Computed values

Y$_4$Ge$_2$N (I4/mmm), (001) slab, 22.6 Å thick layer; optB88-vdW (remark: doubtful: it includes the strain energy of another functional's geometry); specific surface energy 0.97 J/m^2
fluorite-type CoSi$_2$, W dopant on a Si site (W$_{\mathrm{Si}}$), 1 out of 16; r2SCAN+SOC; electronic DOS in a window of about ±0.4 eV centered on the Fermi energy 0.335 states/eV per atom
LaAuSi (P$\bar{6}$m2), K dopant on a La site (K$_{\mathrm{La}}$), 1 out of 8; PET-OMAD-S (machine-learned potential); ΔE$_{sub}$ 2.42 eV
YSc2Cu (Cmcm), neutral Sc-on-Y antisite, 32-atom cell; PBEsol; electronic DOS in a window of about ±0.4 eV centered on the Fermi energy 1.189 states/eV per atom
Ca$_3$Ni$_2$Sn$_4$ (C2/m), Al dopant on a Sn site (Al$_{\mathrm{Sn}}$) (9-fold site), 1 out of 16; HSE06; electronic DOS in a window of about ±0.4 eV centered on the Fermi energy 0.374 states/eV per atom
Ca$_4$Cd$_3$Ag (Im$\bar{3}$m); r2SCAN+SOC (remark: doubtful: it includes the strain energy of another functional's geometry); E$_{form}$ -0.34 eV/atom
Ag$_2$AuVS$_4$ (I$\bar{4}$2m), (100) slab, 5.5 Å thick layer; HSE06; ionization energy 6.26 eV
SrAl (R-3m), (11-20) surface, 11.2 Å film; r2SCAN; work function Φ 3.11 eV
ordered Mg$_{0.5}$Cd$_{0.5}$O (Pmmn), neutral Cd-on-Mg antisite (Cd$_{\mathrm{Mg}}$), 32 atoms per supercell, pure elements as reference; r2SCAN; formation enthalpy 3.55 eV
MgPbS$_2$ (R$\bar{3}$m), (11$\bar{2}$0) slab, 7.8 Å thick layer; r2SCAN; specific surface energy 0.42 J/m^2
NbNi$_8$ (I4/mmm), (100) slab, 7.5 Å thick layer; MACE-MPA-0 (machine-learned potential); specific surface energy 2.42 J/m^2
Cd$_3$ZnS$_2$Te$_2$ (Pm), neutral Zn vacancy (V$_{\mathrm{Zn}}$), 32 atoms per supercell, pure elements as reference; PBEsol; formation enthalpy 2.61 eV
CrPt$_6$Au (P4/mmm), Ga dopant on a Pt site (Ga$_{\mathrm{Pt}}$) (next to 4 Au and 8 Pt), 1 out of 24; r2SCAN; electronic DOS in a window of about ±0.4 eV centered on the Fermi energy 0.963 states/eV per atom; degree of spin polarisation around E$_F$ 27.65 %; highest spin magnetic moment among all atomic sites 2.938 Bohr magnetons
CaY2Zn2 (P4/mbm), (101) surface, 11.8 Å film; HISS (remark: doubtful: it includes the strain energy of another functional's geometry); specific surface energy 0.99 J/m^2
TaV$_2$W$_3$ (P4/mmm), neutral vanadium vacancy (Vac$_{\mathrm{V}}$), supercell size: 24 atoms; HSE06; electronic DOS in a window of about ±0.4 eV centered on the Fermi energy 0.685 states/eV per atom
Bi$_2$SbGaTe$_6$ (Pm), two-dimensional (2D) nanosheet, 2 layers thick; HSEsol (remark: doubtful: this k-mesh is coarse for a metal); ionization energy 5.26 eV
CdCl2-type CdBr2 (R-3m), sheet, 2 layers; rev-vdW-DF2; calculated E$_{gap}$ 2.90 eV [measured: bulk CdBr2 (R-3m): band gap = 4.5 eV]
La$_2$Ni$_3$Ga$_2$ (P2$_1$/m), neutral La vacancy (V$_{\mathrm{La}}$) (12-fold site), supercell size: 28 atoms; PBEsol; electronic DOS in a window of about ±0.4 eV centered on the Fermi energy 0.654 states/eV per atom
orthorhombic CuGeO$_3$, Ni dopant on a Cu site (Ni$_{\mathrm{Cu}}$), 1 out of 6; HSE06 (remark: not the ground state; doubtful: it includes the strain energy of another functional's geometry); ΔE$_{sub}$ -1.14 eV
wolframite-type NiMoO4 (P2/c), Rh substituting for Ni, 1 in 4; r2SCAN (remark: not the ground state); total spin magnetic moment of the cell 5 Bohr magnetons; highest spin magnetic moment among all atomic sites 1.619 Bohr magnetons
Zr$_2$CoNiBi$_2$ (P$\bar{4}$m2); vdW-DF3-opt2 (remark: doubtful); E$_{mix}$ (ref. ZrNiBi and ZrCoBi, both F$\bar{4}$3m) -0.680 meV atom⁻¹
Hf$_5$NbRh$_4$ (P4/mmm); r2SCAN; electronic DOS in a window of about ±0.2 eV centered on the Fermi energy 0.732 states/eV per atom
LaAuZn2Si (C2), Ge substituting for Si, 1 in 5; r2SCAN; ΔE$_{sub}$ -0.06 eV
perite PbBiO$_2$Cl, (110) slab, 15.3 Å thick layer; HSE06; average nearest-neighbor distance ⟨d$_{NN}$⟩ 2.400 Å; film thickness measured between the outermost atomic centers 13.76 Å; minimum atomic pair distance r$_{min}$ 2.156 Å
MgCu$_2$In (Fm$\bar{3}$m); HSE06 (remark: doubtful: it includes the strain energy of another functional's geometry); E$_{form}$ -0.15 eV/atom
B3AlNAs3 (Amm2); HSE06; volume per atom 13.1 Å^3/atom
LaY$_2$Ga$_6$ (P$\bar{3}$1m), neutral La-on-Y antisite (La$_{\mathrm{Y}}$), supercell size: 27 atoms; LDA; electronic DOS in a window of about ±0.4 eV centered on the Fermi energy 0.466 states/eV per atom
Pd$_2$AuBi$_4$ (R$\bar{3}$m), (10$\bar{1}$1) slab, 7.8 Å thick layer; MACE-MPA-0 (machine-learned potential); specific surface energy 0.41 J/m^2
SrMg2As2 (P-3m1), (11-20) surface, 8.8 Å film; r2SCAN; conduction band minimum below the vacuum level 2.72 eV
HgVO3 (P-1), sheet, 1 layer; PET-OMat-S+D3(BJ) (machine-learned potential) (remark: doubtful: it relaxed to a cell whose proportions differ from the given one's by over 8%); cleaving energy 0.80 J/m^2
Y$_3$Ni$_2$Si$_2$ (Immm); HISS; electronic DOS in a window of about ±0.2 eV centered on the Fermi energy 0.413 states/eV per atom
K$_2$TiNbO$_6$ (P4mm); HISS; highest spin magnetic moment among all atomic sites 0.550 Bohr magnetons